First-principles data

According to r²SCAN, C_Si–B_Si in beta-silicon nitride (P6₃/m) (charge 0, C1 symmetry, local vibrational mode: the 3rd highest of 5, in a phonon gap) (remark: its lab check passed, but had no case like this) has a change in harmonic wavenumber when the defect's boron-11 atom is replaced by boron-10 of 3.9 cm⁻¹.
At the r²SCAN level, N_O–C_Al in sapphire (alumina) (charge 0, C1 symmetry, local vibrational mode: the 2nd highest of 3) (remark: its lab check passed, but had no case like this) shows a ν_harm(¹⁵N) − ν_harm(¹⁴N) for isotopic substitution of the defect N of -1.6 cm⁻¹ and a ¹²C→¹³C isotope shift of the harmonic frequency for the defect's C atom of -32.4 cm⁻¹.
According to r²SCAN, Oᵢ–Cᵢ in 4H-silicon carbide (P6₃mc) (4H polytype, charge +2, Cs symmetry, local vibrational mode: the 2nd highest of 6 found about its light atoms) (remark: further local modes may be missing) has a ¹²C→¹³C isotope shift of the harmonic frequency for the defect's C atom of -18.4 cm⁻¹, a harmonic wavenumber shift Δν on substituting ¹⁸O for ¹⁶O at the defect's oxygen site of -1.8 cm⁻¹ and a harmonic isotope shift ν(¹³C) − ν(¹²C) for one C neighbor 1.43 Å from the defect's C of -16.6 cm⁻¹.
At the r²SCAN level, the Cᵢ defect in monoclinic hafnium oxide (P2₁/c) (charge +2, C1 symmetry, local vibrational mode: the 2nd highest of 3, an asymmetric O-C-O stretch) (remark: its lab check passed, but had no case like this) shows a ¹²C→¹³C isotope shift of the harmonic frequency for the defect's C atom of -30.6 cm⁻¹ and a harmonic wavenumber shift Δν for ¹⁸O-for-¹⁶O substitution at one oxygen atom 1.33 Å from the defect's carbon of -15.0 cm⁻¹.
At the r²SCAN level, Oᵢ–Al_Si in silicon (charge -1, C1 but nearly Cs symmetry, local vibrational mode: the 2nd highest of 2) shows a harmonic wavenumber shift Δν on substituting ¹⁸O for ¹⁶O at the defect's oxygen site of -2.9 cm⁻¹ and a Δω_harm (²⁸Si→³⁰Si, one Si at 1.59 Å from defect O) of -8.4 cm⁻¹.
According to r²SCAN, Mg_Si–B_Si in quartz (silica) (P3₂21) (charge -1, C1 symmetry, local vibrational mode: the 4th highest of 4, in a phonon gap) (remark: its lab check passed, but had no case like this; may lie within the host's longitudinal optical band) has a change in harmonic wavenumber when the defect's boron-11 atom is replaced by boron-10 of 6.3 cm⁻¹.
According to r²SCAN, Si on Zr's site next to interstitial H in monoclinic ZrO2 (P21/c) (charge -1, C1 symmetry, local vibrational mode: the 3rd highest of 6) (remark: its lab check passed, but had no case like this) has a harmonic frequency shift on replacing the defect's hydrogen with deuterium of -12.7 cm⁻¹, a ν(H)/ν(D) (harmonic, H → D at the defect) of 1.014, an isotopic shift Δν in the harmonic approximation (³⁰Si relative to ²⁸Si at the Si atom of the defect) of -2.9 cm⁻¹ and a harmonic wavenumber shift Δν for ¹⁸O-for-¹⁶O substitution at one oxygen atom 1.64 Å from the defect's silicon of -20.6 cm⁻¹.
At the r²SCAN level, Hᵢ–Hᵢ in cubic boron arsenide (charge 0, C3v symmetry, local vibrational mode: the 2nd highest of 6, mainly a stretch of As-H) (remark: the cell may be too small) shows a Δω_harm (H → D at both defect H atoms) of -620.1 cm⁻¹ and a harmonic H/D frequency ratio with both H atoms of the defect replaced by D of 1.406.
At the r²SCAN level, Hᵢ–Hᵢ in magnesium oxide (charge 0, C3v symmetry, local vibrational mode: the highest of 4, mainly a stretch of H-H) (remark: the structure may be metastable in r2SCAN; the structure changed as it relaxed; rough, as the stretch pulls hard on its neighbours) shows a Δω_harm (H → D at both defect H atoms) of -1013.8 cm⁻¹ and a harmonic H/D frequency ratio with both H atoms of the defect replaced by D of 1.412.
According to r²SCAN, Si_Ga–Fe_Ga in gallium nitride (charge +1, C1 symmetry, local vibrational mode: the 2nd highest of 7) (remark: may lie within the host's longitudinal optical band) has an isotopic shift Δν in the harmonic approximation (³⁰Si relative to ²⁸Si at the Si atom of the defect) of -6.2 cm⁻¹.
At the r²SCAN level, Si_In–N_O in bixbyite indium oxide (charge +3, C1 symmetry, local vibrational mode: the 3rd highest of 6) (remark: its lab check passed, but had no case like this) shows an isotopic shift Δν in the harmonic approximation (³⁰Si relative to ²⁸Si at the Si atom of the defect) of -11.0 cm⁻¹ and a harmonic wavenumber shift Δν for ¹⁸O-for-¹⁶O substitution at one oxygen atom 1.73 Å from the defect's silicon of -11.5 cm⁻¹.
According to r²SCAN, Hᵢ–N_Ge in germanium (at the measured lattice, charge 0, C3v symmetry, local vibrational mode: the 3rd highest of 4) has a harmonic frequency shift on replacing the defect's hydrogen with deuterium of -12.7 cm⁻¹, a ν(H)/ν(D) (harmonic, H → D at the defect) of 1.031 and a ν_harm(¹⁵N) − ν_harm(¹⁴N) for isotopic substitution of the defect N of -12.1 cm⁻¹.
According to r²SCAN, the N_O defect in monoclinic IGZO (P2/m) (Ga and Zn ordered in rows, charge +4, C1 symmetry, local vibrational mode: the highest of 3 found about its light atoms) (remark: its lab check passed, but had no case like this; further local modes may be missing) has a ν_harm(¹⁵N) − ν_harm(¹⁴N) for isotopic substitution of the defect N of -22.6 cm⁻¹ and a harmonic wavenumber shift Δν for ¹⁸O-for-¹⁶O substitution at one oxygen atom 1.35 Å from the defect's nitrogen of -17.2 cm⁻¹.
At the r²SCAN level, Hᵢ–Sr_Hf in monoclinic HZO (Pc) (polar orthorhombic phase, Hf and Zr in alternate (001) planes, charge -3, C1 symmetry, local vibrational mode: the highest of 3) shows a harmonic frequency shift on replacing the defect's hydrogen with deuterium of -419.6 cm⁻¹ and a ν(H)/ν(D) (harmonic, H → D at the defect) of 1.399.
At the r²SCAN level, P on Se's site next to interstitial H in 2H-WSe2 (P63/mmc) (2H polytype, at the measured lattice, charge 0, C3v symmetry, local vibrational mode: the 2nd highest of 4, a bend or wag of H across its bond to P, 2-fold degenerate) shows a harmonic frequency shift on replacing the defect's hydrogen with deuterium of -164.2 cm⁻¹ and a ν(H)/ν(D) (harmonic, H → D at the defect) of 1.345.
At the r²SCAN level, Hᵢ–Li_Ga in beta-gallium oxide (charge +1, at a 4-fold site of Ga, Cs symmetry, local vibrational mode: the 2nd highest of 2 found about its light atoms, a bend or wag of H across its bond to O) (remark: further local modes may be missing) shows an isotope shift of the harmonic wavenumber (⁶Li in place of ⁷Li at a nearby Li) of 3.1 cm-1.